DFT results

Formula; Theory; Valence band offset of the film with respect to the substrate [eV]; Conduction band offset of the film with respect to the substrate [eV]
orthorhombic dicalcium silicide (100)/4H silicon carbide (10-10); r²SCAN+rVV10 with HSE06 band edges; 0.891; -1.57
cubic calcium sulfide (100)/orthorhombic strontium zirconate (010); r²SCAN+rVV10 with HSE06 band edges; 1.82; -0.0889
rhombohedral barium hexafluorostannate (10-10)/hexagonal cadmium selenide (11-20); r²SCAN+rVV10 with HSE06 band edges; -5.34; 0.953
cubic lead selenide (100)/cubic copper tantalum telluride (100); r²SCAN+rVV10 with HSE06 band edges; 0.649; -0.673